Q: What does r²SCAN+rVV10 give for the band of the bend of OH bonded to Si (one mode per cell) at the reacting site after the step O-H* + O-Si(nPr)Cl2* → (O)2Si(nPr)Cl* + HCl (earlier: Si(nPr)Cl3 binds at O-H and loses Cl as HCl) on a-SiO2 surface at a coverage of 4.1 OH/nm² (computational cell 1.5 nm² in area) (remark: one small patch, and a learned potential made the glass; the product may have lower forms)?
A: The participation of the named motion in the band is 79 %.